DFT results

| compound | symmetry | system | functional | remark | result |
|---|---|---|---|---|---|
| rhombohedral Na₃HgF₆ | R3 | at p = 4 GPa | GGA-PBEsol | without LO-TO splitting | highest zone-center phonon 430 cm⁻¹ |
| tetragonal Ag₈Ga | I4/mmm | - | r²SCAN | - | density 10.05 g/cm³; mean distance to the nearest neighbour 2.874 Å; lattice constant a 8.729 Å; lattice constant c 4.044 Å; mean distance from the Ag site to its 12 nearest neighbours 2.895 Å |
| 15R-zinc sulfide | R3m | [11̄00] axis strained by -4.5%, remaining dimensions unchanged | DFT-LDA | - | energy relative to the unstrained cell 16.21 meV/atom; uniaxial stress, positive in tension -6.163 GPa |
| monoclinic Mg₃ZnO₄ | C2/m | - | PBEsol on HSE06 bands with spin–orbit coupling | - | electron mobility at 300 K (mean over directions) 234.2 cm²/(V s) |
| monoclinic Ba₃Ca₂SnS₆ | C2 | - | MACE-MPA-0 (machine-learned potential) | - | volume 29.3 Å³ per atom |
| Ga5P3Sb2 | I-4m2 | - | mTASK | - | hole mass (harmonic mean over directions) 0.170 m_e |
| trigonal GeSi₆C | P3m1 | (0001) biaxial strain, ε_∥ = +1.5%, ε_⊥ = 0 | r²SCAN+rVV10 | - | density of states within about 0.2 eV of the Fermi level 0.059 states/eV per atom |
| trigonal Mg₆Ir₂Cu | P3̄m1 | - | DFT-LDA | - | density of states within about 0.2 eV of the Fermi level 0.409 states/eV per atom |
| trigonal SrCaAu₂Zn₂ | P3̄m1 | - | r²SCAN | - | density 7.734 g/cm³; mean distance to the nearest neighbour 2.833 Å; lattice constant a 4.525 Å; lattice constant c 7.901 Å; mean distance from the Zn site to its 3 nearest neighbours 2.612 Å |
| rhombohedral Sr₂AuO₂Br | R3̄m | - | r²SCAN | - | lowest optical phonon at the zone centre (negative if imaginary) 53.22 cm⁻¹; mean electronic relative permittivity 3.662; long-wavelength refractive index (mean over directions) 1.914; birefringence (extraordinary less ordinary index) 0.002 |
| monoclinic Cd₂HgSe₃ | Cc | (001) biaxial strain, ε_∥ = +1.5%, ε_⊥ = 0 | r²SCAN | without LO-TO splitting | highest zone-center phonon 177 cm⁻¹ |
| orthorhombic BAl₃P₃As | Pmm2 | - | GFN1-xTB (tight binding) | without LO-TO splitting | highest zone-center phonon 581 cm⁻¹ |